Simulation summary

At the r²SCAN level, Na4OBr2 (I4/mmm) shows a mean net atomic charge of Na from Bader analysis of 0.86 e, a mean net atomic charge of O from Bader analysis of -1.61 e and a mean net atomic charge of Br from Bader analysis of -0.90 e.
At the r2SCAN+rVV10 level, β-CsBiS2 (P21/c) shows an electron m* (∥ c) of 0.30 m0, a conduction-band effective mass along b of 0.54 m0 and an electron effective mass perpendicular to the bc plane of 5.2 m0.